Simulation summary

Task: estimate the rev-vdW-DF2 result for CH2OH adsorbed on Ru(0001) precovered with 1.3 dmbd per nm² (1.59 nm² cell, dmbd: 2,3-dimethylbutadiene).
Answer: minimum bond length from adsorbed-species carbon to surface ruthenium 2.13 Å, minimum bond length from adsorbed-species oxygen to surface ruthenium 2.23 Å, r(C–H) within the adsorbate 1.10 Å, r(C–O) within the adsorbate 1.49 Å and r(O–H) within the adsorbate 0.98 Å